First-principles data

At the r2SCAN+rVV10 level, the reaction Zr(CH3)2* + F* + CH4(g) → Zr(CH3)3* + HF(g) at a top Zr atom (originally bonded to 6 F; already out on the surface, 6.4 Å from its lattice site) on fluorinated monoclinic ZrO2(-111), with 18.0 F per nm² (in a rebuilt form of the surface, 1.33 nm² cell) (remark: not checked against measurements; includes a rearrangement of the surface; the last uptake includes an O atom's return to its site; the surface has many rebuilt forms, and lower ones may exist; the surface is metastable, as it has a lower form) shows a reaction energy of the ligand's uptake of 2.48 eV.
According to ωB97M-V//r2SCAN+rVV10, the reaction Ga* + F* + HBr(g) → GaBr* + HF(g) at the added Ga atom (originally bonded to 6 F) on GaF3(01-12) with a single GaF3 unit added (cell area 2.01 nm²) (remark: not checked against measurements) has a reaction energy of the ligand's uptake of -0.49 eV.
According to rev-vdW-DF2//r2SCAN+rVV10, the reaction Hf(OCH3)* + F* + CH3OH(g) → Hf(OCH3)2* + HF(g) at the added Hf atom (originally bonded to 6 F) on HfF4(100) with one added HfF4 unit (1.52 nm² cell) (remark: not checked against measurements) has a reaction energy of the ligand's uptake of 0.06 eV.
According to ωB97M-V//r2SCAN+rVV10, the reaction Al* + F* + Hacnac(g) → Al(acnac)* + HF(g) (acnac = 4-iminopent-2-en-2-olate) at the added Al atom (originally bonded to 5 F) on AlF3/α-AlF3(01-12) with one AlF3 unit added (cell area 1.92 nm²) (remark: not checked against measurements; a state may be metastable) has a reaction energy of the ligand's uptake of -0.64 eV.